HSE06 run on a Si dangling bond (backed by two Si and one O) near the interface of HfO2 on Si(001), 0.6 Å into the Si from interface 2, the lower (001) face of Si against HfO2, total charge -1, reaction: Si-H + H in a bond of the channel → bare Si + H2 (remark: one path at one site in one model; the bonds that change differ from those named; an end point may not be fully relaxed; the path dips below its end; the reactants have a lower arrangement; this method missed its lab check) finished: reaction energy ΔEr (EFS − EIS) = 0.32 eV